DFT results

We ran DFT-HSE06 on InIr3S6 (space group R3) and found that its computed electronic band gap is 1.9 eV.
We ran DD-r2SCANH with spin-orbit coupling on Na<sub>2</sub>GeOS<sub>2</sub> (space group Cmc2<sub>1</sub>) and found that its computed electronic band gap is 5.0 eV.